Calculated properties

With DFT (PBEsol), we obtain for ErAgIn (P-62m, No. 189) a formation energy from the elements of -0.4 eV atom⁻¹.